Computed values

amorphous mixed oxide of indium, gallium and zinc in the atomic proportions 4:2:3, O atom (bonded to 2 In and 1 Zn; 3.29 Å from the defect) at an O vacancy (charge +2; the missing O was bonded to 1 In, 1 Ga and 1 Zn; nearest metals Zn at 2.2 Å, In at 2.2 Å, Ga at 2.3 Å, Zn at 3.3 Å and In at 3.4 Å)
functional: DFT-r2SCAN
remark: not checked against measurements; a learned potential made the glass; without the cell's charged background, about 0.2 eV higher per unit of positive charge; with the core hole its sign may differ
initial-state O 1s binding-energy shift (relative to its element's mean in the defect-free film): -0.23 eV
initial-state O 1s binding-energy shift (relative to the same atom without the defect): 0.12 eV

InGaZnO4 with an amorphous structure, Zn atom (with a share of the trapped electrons; neighbours O at 1.98, 2.01 and 2.04 Å; nearest metal Ga at 2.82 Å; 1.65 Å from the defect) at an O vacancy (charge 0; the missing O was bonded to 2 Ga and 1 Zn; nearest metals Ga at 1.6 Å, Zn at 1.6 Å, Ga at 1.7 Å, Zn at 3.1 Å and In at 3.3 Å)
functional: DFT-r2SCAN
remark: not checked against measurements; a learned potential made the glass; with the core hole its sign may differ
initial-state Zn 1s binding-energy shift (relative to its element's mean in the defect-free film): 0.93 eV
initial-state Zn 1s binding-energy shift (relative to the same atom without the defect): 0.88 eV

H⁻ + BH(OH)⁺ ion-pair channel of gas-phase BH2(OH) under electron impact
functional: CCSD(T)//ωB97X-D3(BJ)
remark: not checked against measurements
thermochemical threshold energy at 0 K: 10.66 eV

4H-SiC (P63mc) with Al on 1.56% of the C sites (7.6×10²⁰ cm⁻³), periodic array of neutral dopants, site beside 4 Si (hexagonal), at the undoped r2SCAN lattice, site symmetry 3m, no spin-orbit coupling
functional: LAK on r2SCAN geometries
remark: not checked against measurements; another form is close in energy, and other methods may prefer it
shift on doping of the lowest level into which the valence band edge splits (majority spin): -0.127 eV
spectral weight of the lowest level into which the valence band edge splits (majority spin): 82 %
shift on doping of the second-lowest level into which the valence band edge splits (majority spin): 1.110 eV
spectral weight of the second-lowest level into which the valence band edge splits (majority spin): 14 %

amorphous mixed oxide of indium, gallium and zinc in the atomic proportions 1:3:2, O atom (bonded to 2 Ga and 1 Zn; 2.99 Å from the defect) at interstitial H (charge +1; as a hydroxyl; nearest metals Zn at 2.2 Å, Zn at 2.4 Å, Ga at 2.4 Å, Zn at 2.5 Å and Zn at 2.5 Å)
functional: DFT-r2SCAN
remark: not checked against measurements; a learned potential made the glass; without the cell's charged background, about 0.2 eV higher per unit of positive charge; with the core hole its sign may differ
initial-state O 1s binding-energy shift (relative to its element's mean in the defect-free film): -0.03 eV
initial-state O 1s binding-energy shift (relative to the same atom without the defect): -0.02 eV

single Ag atom adsorbed on the Cl-passivated Si(100)-2×1 surface with one Cl per dimer atom
functional: DFT-PBEsol
remark: the same calculation in r2SCAN+rVV10 missed its lab check on barriers
hopping diffusion barrier in the easiest direction: 0.152 eV
hopping diffusion barrier in the second easiest direction: 0.458 eV

alpha-silicon nitride in P31c, point defect Pb_Si, substitutional on Wyckoff letter c (multiplicity 6), nitrogen coordination number 4, mean neighbour distance 1.74 Å
functional: G0W0@r2SCAN + r2SCAN relaxation energies
remark: spin-orbit coupling matters here, and is left out; the host's gap may be too narrow; not converged with the cell's size; not checked against measurements
transition level above valence band (0/-2): 3.52 eV

gas-phase dissociative ionization e⁻ + BMe3(NCMe) → BMe3 + MeCN⁺ + 2 e⁻, NCMe: acetonitrile
functional: B2GP-PLYP-D3(BJ)//ωB97X-D3(BJ)
remark: not checked against measurements
thermochemical threshold energy at 0 K: 12.19 eV